First-principles data

α-cristobalite SiO<sub>2</sub>(101) with 4.9 single silanols per nm² after addition of 0.6 HCl per nm², recoil ejection of H2O from the surface, kick along the outward normal to the group H2O as a whole, which has no covalent bonds to the surface and whose O lies 0.34 Å below the highest atom, 1.63 nm² cell at 0 K; r2SCAN molecular dynamics (remark: not checked against measurements); outward kinetic energy left to the H2O once it has escaped (estimated after a recoil of 0.7686 eV) 0.08 eV; outward kinetic energy left to the H2O once it has escaped (estimated after a recoil of 1.281 eV) 0.59 eV